RbUO3 (Pm-3m); r2SCAN+U; speed of longitudinal sound waves: 5.70 km s⁻¹; sound velocity v<sub>T</sub> (shear mode): 3.16 km s⁻¹; Debye velocity: 3.52 km s⁻¹; Debye temperature (Θ<sub>D</sub>): 413 K; minimum lattice thermal conductivity κ<sub>min</sub>: 1.0 W m-1 K-1
ThCs<sub>2</sub>Cl<sub>6</sub> (P-3m1); r2SCAN+rVV10; Cs 5p orbital occupancy per atom: 6.0; centroid of the occupied Cs 5p PDOS (E<sub>VBM</sub> = 0): -5.71 eV; Th 6d orbital occupancy per atom: 2.1; Th 5f orbital occupancy per atom: 0.6; centroid of the occupied Th 5f PDOS (E<sub>VBM</sub> = 0): -0.68 eV; Cl 3p orbital occupancy per atom: 5.5
Cu<sub>8</sub>Ba<sub>8</sub>O<sub>19</sub> (P1); DFT-r2SCAN; Ba 5d projected DOS at the Fermi level (states/eV per Ba atom): 0.019; Cu 3d projected DOS at the Fermi level (states/eV per Cu atom): 0.27; O 2p projected DOS at the Fermi level (states/eV per O atom): 0.15
DyS<sub>2</sub> (P4/nmm); DFT-r2SCAN; 450 nm reflectance: 13 %; 550 nm reflectance: 43 %; 633 nm reflectance: 61 %; 650 nm reflectance: 62 %
MnCu5Zn8 (C2); DFT-r2SCAN; main component V<sub>zz</sub> of the EFG tensor at Mn: 6.61 ×10²¹ V/m²; EFG asymmetry parameter η at the Mn site: 0.21; modulus of the manganese nuclear quadrupole coupling e²Qq/h: 52.7 MHz; frequency of the uppermost Mn NQR line: 15.7 MHz
GaCuRhMg (Pmmm); DFT-r2SCAN; real permittivity ε′ at 633 nm: -3.4; absorptive part ε<sub>2</sub> of the complex permittivity for 633 nm light: 7.0
NiTmSi<sub>2</sub> (Cmcm); DFT-r2SCAN (remark: metallic, and in good metals electrons carry most of the heat); bulk modulus divided by modulus of rigidity: 1.93; speed of longitudinal sound waves: 5.55 km s⁻¹; sound velocity v<sub>T</sub> (shear mode): 3.08 km s⁻¹; Debye velocity: 3.43 km s⁻¹; Debye temperature (Θ<sub>D</sub>): 408 K; minimum lattice thermal conductivity κ<sub>min</sub>: 1.0 W m-1 K-1
GaLaGe<sub>2</sub>O<sub>7</sub> (P2<sub>1</sub>/c); DFT-r2SCAN; energy spacing of the two uppermost valence bands: 0.00 eV
Ag<sub>4</sub>IrMg<sub>5</sub> (P4/mmm); DFT-r2SCAN; 450 nm reflectance: 70 %; 550 nm reflectance: 70 %; 633 nm reflectance: 69 %; 650 nm reflectance: 70 %
TaF<sub>5</sub> (Pnma); r2SCAN+rVV10; mean atoms-in-molecules (AIM) basin volume for Ta: 9.0 Å³; mean atoms-in-molecules (AIM) basin volume for F: 16.0 Å³
C<sub>11</sub>H<sub>14</sub>N<sub>4</sub>O<sub>5</sub> (P-1); r2SCAN+rVV10; electron density-of-states effective mass: 7.0 m0; conduction band effective density of states N<sub>c</sub> at 300 K: 4.6e+20 cm⁻³; ΔE to next CB: 0.02 eV; hole effective mass m<sub>p</sub>*: 7.7 m0; hole density-of-states effective mass: 7.9 m0; 300 K effective density of valence-band states N<sub>V</sub>: 5.6e+20 cm⁻³
SnInAg<sub>2</sub>Ba (Imm2); DFT-r2SCAN; 450 nm reflectance: 52 %; 550 nm reflectance: 61 %; 633 nm reflectance: 50 %; 650 nm reflectance: 48 %